First-principles data

According to r2SCAN meta-GGA, an N vacancy plus H close to the interface between Si3N4 and a polar face of Al0.25Ga0.75N (1.4 Å into the Al0.25Ga0.75N from interface 1, the metal face, (0001), of Al0.25Ga0.75N against Si3N4) (remark: one site in one model; the passivant doesn't stay bonded at the defect; its depth differs with its charge; not checked against measurements) has a binding energy (positive if bound) relative to a free H atom (charge +2 before and after) of 4.07 eV, a binding energy (positive if bound) relative to a free H atom (charge +1 before and after) of 1.97 eV, a binding energy (positive if bound) relative to a free H atom (Fermi level at the VBM of Al0.25Ga0.75N) of 3.94 eV and a binding energy (positive if bound) relative to a free H atom (Fermi level at mid-gap of Al0.25Ga0.75N) of 2.66 eV.

According to HSE06 hybrid DFT, C on O's site with added H near the interface of amorphous HfO2 on amorphous InGaZnO4 (6.7 Å into the amorphous InGaZnO4 from interface 1) (remark: one site in one model; includes a wider rearrangement of the stack; the passivant doesn't stay bonded at the defect; not checked against measurements) has a binding energy (positive if bound) relative to a free H atom (charge +2 before and after) of 2.52 eV.